Simulation summary

## AgGe₂NiY (No. 119)
LDA results
near-Fermi-level density of states (DOS, window half-width ≈ 0.2 eV): 0.414 states/eV per atom